First-principles data

In8Bi [I4/mmm] | DFT-r2SCAN | DOS at the Fermi level: 0.45 per eV per atom
AsP [C2/m] | r2SCAN+rVV10 | DOS at the Fermi level: 0.057 per eV per atom
FeCo15Ni4 [P4/mmm] | DFT-r2SCAN | DOS at the Fermi level: 0.81 per eV per atom
CaIr6Al12 [R-3m] | DFT-r2SCAN | DOS at the Fermi level: 0.32 per eV per atom
CaCuAu [P-6m2] | DFT-r2SCAN | DOS at the Fermi level: 0.35 per eV per atom
Ca5Cr3O12 [Pnma] | r2SCAN+U | DOS at the Fermi level: 0.27 per eV per atom
SrPd9Al2 [I41/amd] | DFT-r2SCAN | DOS at the Fermi level: 0.38 per eV per atom
Ba3Rh2In [P21/c] | DFT-r2SCAN | DOS at the Fermi level: 0.47 per eV per atom
LaY5P6 [C2/m] | DFT-r2SCAN | DOS at the Fermi level: 0.067 per eV per atom
Hf6SnSb2 [P-62m] | DFT-r2SCAN | DOS at the Fermi level: 0.29 per eV per atom
Sr2Ag4InAl3 [P-4m2] | DFT-r2SCAN | DOS at the Fermi level: 0.45 per eV per atom
Sc4FeAu3 [P4/mmm] | DFT-r2SCAN | DOS at the Fermi level: 0.82 per eV per atom